We ran G0W0+BSE on tetragonal Na<sub>2</sub>H<sub>4</sub>InO<sub>4</sub>Cl (space group P4/nmm) and found that its binding energy E<sub>b</sub> of the lowest-energy direct exciton is 1.415 eV, its lowest bright exciton energy is 5.168 eV and its refractive index at 589 nm including excitonic effects is 1.624.

When rhombohedral Ba<sub>2</sub>LuBiO<sub>6</sub> (space group R-3) is calculated with BEEF-vdW, the heat of formation is -2.5 eV per atom.

When Ti3TaCo4 (space group P4/mmm) is calculated with optPBE-vdW, the DOS within ~0.2 eV of E<sub>F</sub> is 1.186 states/eV per atom.

When orthorhombic Mg<sub>2</sub>SbP<sub>3</sub> (space group Cmc2<sub>1</sub>) is calculated with r²SCAN, the polycrystalline transverse sound velocity is 2.882 km/s and the elastic Debye temperature θ<sub>D</sub> is 328.9 K.

When NiAs-type IrSb is calculated with TM, the volume per atom is 19 Å³ per atom.

We ran rVV10 on C16H16N2Se4 (space group P-1) and found that its volume per atom is 11 Å³ per atom.

When monoclinic Mo<sub>16</sub>AgAu (space group C2/m) is calculated with GGA-PBEsol, the lowest zone-center optical phonon frequency (negative if imaginary) is 47.85 cm⁻¹.

We ran PET-OMAD-S (machine-learned potential) on rhombohedral SrY<sub>4</sub>Se<sub>5</sub> (space group R-3m) ([0001], [1-100] shear strain component = +0.75%) and found that its strain energy E<sub>s</sub> is 0.246 meV per atom and its shear stress component is 0.436 GPa.

When tetragonal CuSn<sub>3</sub>O<sub>4</sub> (space group I4mm) is calculated with r2SCAN+D3(BJ) (remark: not the ground state), the volume per atom is 17 Å³ per atom.

When triclinic V<sub>2</sub>RhSbO<sub>6</sub> (space group P1) is calculated with PBE+U, the lattice parameter a is 5.342 Å, the length of lattice vector b is 5.640 Å and the c-axis lattice parameter is 7.852 Å.

When monoclinic PdSi<sub>2</sub> (space group C2/m) is calculated with HSE03, the DOS within ~0.2 eV of E<sub>F</sub> is 0.227 states/eV per atom.

We ran MVS on trigonal Hf<sub>2</sub>W<sub>7</sub> (space group P-3m1) and found that its DOS within ~0.2 eV of E<sub>F</sub> is 0.683 states/eV per atom.

We ran PET-OMat-S (machine-learned potential) on rhombohedral PbZn<sub>3</sub>S<sub>3</sub>Te (space group R3m) and found that its heat of formation is -0.6 eV per atom.

When tetragonal CsRb<sub>2</sub>MnO<sub>4</sub> (space group I-42m) is calculated with GGA-PBEsol, the volume per atom is 21 Å³ per atom.

We ran GGA-PBEsol on trigonal ScTiPbN (space group P-3m1) (P-3m1 atomic arrangement with 0% mixed pairs) and found that its volume per atom is 16 Å³ per atom.

When hexagonal LiNbS<sub>2</sub> (space group P-6m2) is calculated with vdW-DF-C09, the electron band mass is 0.46 m₀.

When tetragonal CSi<sub>4</sub> (space group I-4m2) is calculated with r²SCAN, the mass density is 2.623 g/cm³, the nearest-neighbor distance averaged over all atoms is 2.125 Å, the lattice parameter a is 3.519 Å, the c-axis lattice parameter is 25.43 Å and the mean distance between the carbon site and the 4 closest atoms is 2.026 Å.

When orthorhombic AgCuNiSn (space group Pmmm) is calculated with PBEsol+DMFT, the maximum PM-phase persistent d-shell moment is 0.062 Bohr magnetons, the largest instantaneous d-shell magnetic moment is 0.935 Bohr magnetons and the quasi-particle mass in units of the bare band mass is 1.216.

We ran r²SCAN on tetragonal HgMn<sub>6</sub>Te<sub>7</sub> (space group I-4m2) and found that its heat of formation is -0.5 eV per atom.

When Ti7Bi (space group I4/mmm) is calculated with MACE-MPA-0 (machine-learned potential), the lowest zone-center optical phonon frequency (negative if imaginary) is 89.64 cm⁻¹.

When Hf2VTe6 (space group C2/m) is calculated with rev-vdW-DF2, the volume per atom is 29 Å³ per atom.

We ran GGA-PBEsol on orthorhombic TaNbN<sub>2</sub> (space group Pmm2) (Pmm2 atomic arrangement with 33% mixed pairs) and found that its DOS within ~0.4 eV of E<sub>F</sub> is 0.137 states/eV per atom and its energy difference ΔE with respect to the Pmm2 arrangement having 25% dissimilar-atom pairs is -0.637 meV per atom.

When TiPt3S3Te4Se (space group Cm) is calculated with LDA, the computed energy gap is 0.0 eV.

When monoclinic MnVCl<sub>4</sub>I<sub>2</sub> (space group C2/m) is calculated with r2SCAN+rVV10, the volume per atom is 28 Å³ per atom.

We ran GGA-PBEsol on Co5AlCu (space group I4mm) and found that its DOS within ~0.2 eV of E<sub>F</sub> is 1.074 states/eV per atom, its spin polarisation of the electronic states near the Fermi level is -62.78 % and its highest spin moment of any atom is 1.709 Bohr magnetons.

We ran GGA-PBEsol on Ti4Mn3Pd (space group P4/mmm) (-0.8% uniaxial strain along [110]) and found that its volume per atom is 13 Å³ per atom.

We ran r²SCAN on Mg2ZrCu (space group Cmcm) and found that its DOS within ~0.2 eV of E<sub>F</sub> is 0.660 states/eV per atom and its E − E(I4/mmm) is 76.81 meV per atom.

When GdNiO2 (space group P4/mmm) is calculated with LDA, the net magnetization is 1.7 μB/atom.

When PbCd2SnSe4 (space group Pmmm) is calculated with GGA-PBEsol, the volume per atom is 25 Å³ per atom.

When orthorhombic BaZn<sub>2</sub>O<sub>3</sub> (space group Immm) is calculated with BLYP, the computed minimum direct band gap is 2.233 eV.

When tetragonal Mn<sub>3</sub>Pt (space group P-4m2) is calculated with GGA-PBEsol, the lattice parameter a is 3.662 Å, the c-axis lattice parameter is 3.753 Å, the mass density is 11.87 g/cm³, the nearest-neighbor distance averaged over all atoms is 2.571 Å, the shortest bond length from Mn to its first coordination sphere is 2.571 Å and the maximum first-shell bond length around manganese is 2.673 Å.

When Zr4NbCN4 (space group R3m) (+2.4% biaxial strain in the (0001) plane) is calculated with r²SCAN, the volume per atom is 12 Å³ per atom.